vdW-DF-cx gives Co<sub>2</sub>NiCu<sub>3</sub>(11-20) in P3m1 (4.9-Å-thick slab) (remark: doubtful: it includes the strain energy of another functional's geometry) a surface formation energy of 2.75 J m⁻².